Computed values

compound & space group & system & method & density of states within about 0.4 eV of the Fermi level [states/eV per atom] \\
\hline
delta′-dititanium nitride & - & C_N center, 25% C & r2SCAN & 0.462 \\
Pb₂Si₄C₅Ge & Cm & - & PBEsol & 0.088 \\